When hexagonal SrIr3Ga2 (space group P6/mmm, #191) is calculated with rev-vdW-DF2, the minimum optical phonon frequency ω_min at the Γ point (imaginary modes negative) is -93.63 1/cm. When cubic ordered Mg1.75Zn0.25Si (space group P-43m, #215) is calculated with hybrid DFT (HSE06), the cell volume per atom is 21 Å³ per atom. When tetragonal La2AsSe (space group P4/mmm, #123) is calculated with DFT-LDA, the cell volume per atom is 27 Å³ per atom. We ran r2SCANh on monoclinic Cu2CdGeSe3Te (space group Cm, #8) (-0.5% [010] uniaxial strain) and found that its calculated lowest direct bandgap is 0.677 eV. When cubic Cu3Ga (space group Pm-3m, #221) is calculated with rMS-RPBEl, the calculated band-gap energy is 0.0 eV. When Ca4GeAs (space group P4/mmm) is calculated with DFT (PBEsol), the minimum optical phonon frequency ω_min at the Γ point (imaginary modes negative) is 83.89 1/cm, the phonon contribution to the basal-plane electrical resistivity at 300 K is 34.98 uOhm cm, the phonon contribution to the c-axis resistivity at 300 K is 29.75 uOhm cm, the λ is 0.179 and the electron mean free path (EMFP) at 300 K is 9.686 nm. We ran HISS+SOC on monoclinic Tl2SnCd2Te4 (space group C2/m, #12) and found that its cell volume per atom is 34 Å³ per atom. We ran DFT (PBEsol) on trigonal RhCuAl4 (space group P3m1, #156) and found that its density of electronic states g(E) within roughly 0.2 eV on either side of the Fermi level is 0.398 states/eV per atom, its G_VRH is 58.28 GPa, its aggregate Young's modulus Y (VRH) is 148.9 GPa, its elastic constant C11 is 197.9 GPa, its elastic constant C12 is 64.92 GPa and its elastic constant C13 is 70.22 GPa. We ran MACE-MPA-0 (machine-learned potential) on cubic MnAu2Ga (space group Fm-3m, #225) (+1.2% [110] uniaxial strain) and found that its strain energy is 0.247 meV per atom and its uniaxial tensile stress (negative in compression) is 0.405 GPa. When K2ZnSiS4 (space group I-4) is calculated with mBEEF, the me* is 0.46 m_0. When orthorhombic YNi4Si (space group Cmmm, #65) is calculated with DFT (r2SCAN), the unit cell dimension a is 5.028 Å, the cell parameter along the b axis is 8.116 Å, the c lattice constant is 3.911 Å, the ρ is 7.319 g cm⁻³ and the avg. NN distance rNN is 2.428 Å. We ran DFT (PBEsol) on orthorhombic BaScAgS2Se (space group Cmcm, #63) (external pressure of 3 GPa) (remark: without LO-TO splitting) and found that its highest optical phonon frequency at Γ is 315 1/cm.